Computed values

GGA-PBEsol predicts that B2 AuZn(110) surface (space group Pm-3m, No. 221) (9.0 Å film) (remark: doubtful: it includes the strain energy of another functional's geometry) has a surface energy of 1.01 J m-2.
r²SCAN gives 3C-AlN(110) surface (4.6 Å film) (remark: doubtful: it includes the strain energy of another functional's geometry) a surface energy of 2.65 J m-2.
GGA-PBE predicts that rock salt LaTe(001) surface (19.5 Å film) has a surface energy of 0.36 J m-2.
MACE-MPA-0 (machine-learned potential) gives rhombohedral CNNbTa(11-20) surface (space group R3m, No. 160) (7.8 Å film) a surface energy of 2.24 J m-2.
DFT-LDA gives the (11-20) surface of ZnSiSb2 (space group P3m1) (4.3 Å film) a surface energy of 0.53 J m-2.
Measurements on Fe (Im-3m) find a mean surface energy of 2.1 J/m² (generally measured just below the melting point). EAM (force field) gives the (111) facet of ferrite (Fe) (4.9 Å film) a surface energy of 1.99 J m-2.
r²SCAN gives tetragonal GeNiPd(001) surface (space group P4/nmm, No. 129) (12.4 Å film) a surface energy of 1.18 J m-2.
r²SCAN gives tetragonal N5Ta4(001) surface (space group I4/m, No. 87) (6.4 Å film) a surface energy of 1.61 J m-2.
GGA-PBE gives cubic CoCrFeSi(110) surface (space group F-43m, No. 216) (4.0 Å film) a surface energy of 2.27 J m-2.
PBEsol+D3(BJ) gives the (11-20) surface of Al2CS (space group R3m) (6.9 Å film) (remark: doubtful: it includes the strain energy of another functional's geometry) a surface energy of 1.58 J m-2.
GGA-PBEsol gives orthorhombic PdPtSi2(100) surface (space group Pmn21, No. 31) (3.6 Å film) (remark: doubtful: it includes the strain energy of another functional's geometry) a surface energy of 1.42 J m-2.
GGA-PBE predicts that rhombohedral ordered Mg0.5Zn0.5O(11-20) surface (space group R-3m, No. 166) (9.1 Å film) has a surface energy of 1.67 J m-2.